DFT results

[PBEsol ΔSCF on r2SCAN+rVV10 geometries] chlorinated m-HfO2(-111) slab with Cl densities of 2.3 nm⁻² (terminal) and 6.9 nm⁻² (bridging), O atom (bonded to C, and to Hf of the surface) of intact adsorbed HCOOH, surface coverage 0.76 nm⁻² (remark: not checked against measurements): O 1s XPS chemical shift referenced to the O atom bonded to C in the free HCOOH molecule = -0.01 eV
[r2SCAN+rVV10] (0001) face of β-Si3N4 bearing 6.0 NH2 and 6.0 NH per 100 Å², reaction N-H* + Si(OMe)4 → N-Si(OMe)3* + MeOH (first ligand exchange), 1.50 nm² supercell: d(Si–N) of the new bond in the product = 1.69 Å
[PBEsol on rescaled r2SCAN geometries] Nb4N3 (I4/mmm), interstitial H, most stable site, H next to 6 Nb, H taken from H2 gas (remark: not checked against measurements): E_sol (no ZPE) = -0.89 eV, ZPE-corrected solution energy (ZPE from r2SCAN) = -0.87 eV
[r2SCAN+rVV10] GaN in the flat-layer P6_3/mmc-type hexagonal structure (planarity imposed), with Ca on 16.7% and Si on 16.7% of cation sites, in-plane cell vectors of the wurtzite phase's (0001) plane scaled by +2% biaxial strain, one special quasi-random Ga32Ca8Si8N48 cell: ECN of Ga = 3.4, average bond length lav of Ga = 1.912 Å, ECN of Ca = 4.5, average bond length lav of Ca = 2.245 Å, ECN of Si = 3.7, average bond length lav of Si = 1.768 Å
[harmonic transition-state theory on optB88-vdW//rev-vdW-DF2] elementary step CCOH* + * → CCO* + H* on Ir(100) (remark: the same calculation in rev-vdW-DF2 missed its lab check on barriers): log₁₀ of the forward rate constant kf (s⁻¹) at 200 °C = 2.9, log₁₀ of the forward rate constant kf (s⁻¹) at 300 °C = 4.8, log₁₀ of the forward rate constant kf (s⁻¹) at 400 °C = 6.1, log10 of the site-normalized backward rate constant in s⁻¹ at unit coverages, 300 °C = -1.2
[harmonic transition-state theory on optB88-vdW//rev-vdW-DF2] the reaction Ru(Me-amd)2(CO)2* → Ru(Me-amd)2(CO)* + CO* on Ru(0001) precovered with 7.5 O per nm², 1.59 nm² cell, Me-amd: N,N'-dimethylacetamidinate (remark: the same calculation in rev-vdW-DF2 missed its lab check on clean surfaces' barriers; the barrier may be far too high, as the path may not begin at the reactant's lowest pose; may be too fast, as any rise to the separated fragments isn't counted): log₁₀ of the forward rate constant kf (s⁻¹) at 200 °C = 5.0, log₁₀ of the forward rate constant kf (s⁻¹) at 300 °C = 6.4, log₁₀ of the forward rate constant kf (s⁻¹) at 400 °C = 7.5, log₁₀ of the reaction probability per gas-surface collision at 300 °C, without blocking by the layer = 0.0
[HSE06-D3(BJ)//r2SCAN+rVV10] a-SiO2 with F at an areal density of 4.1 × 10¹⁴ cm⁻², etch step (*O)SiF3 + H2O(g) → *OH + SiF3(OH)(g) (H2O breaking the last Si-O back bond; once the site has reacted with 2 HF), at the silicon atom originally bound to fluorine at 1.56, 1.57 and 1.57 Å and to oxygen at 1.60 Å, with the 1.60 Å bond being cleaved, 1.45 nm² slab model (remark: not checked against measurements; one patch of a glass that a learned potential made; one site of one small amorphous model; the surface is metastable, as it has a lower form): ΔE_ads prior to reaction (< 0 when bound) = -0.56 eV, overall reaction energy (isolated reactants to isolated products) = 0.34 eV, reaction energy from separated reactants to adsorbed products = -0.24 eV, E_des of the gaseous product = 0.58 eV
[HSE06 on r2SCAN geometries] amorphous In-Ga-Zn oxide (In:Ga:Zn = 2:3:1), O atom (bonded to 1 In, 1 Ga and 2 Zn; to 1 In, 1 Ga and 1 Zn without the defect; 3.96 Å from the defect) at interstitial H (charge +1; as a hydroxyl; nearest metals Ga at 2.3 Å, In at 2.6 Å, In at 2.7 Å, In at 2.9 Å and In at 2.9 Å) (remark: such values missed their lab check; a learned potential made the glass): oxygen-17 quadrupolar coupling C_Q = -2.51 MHz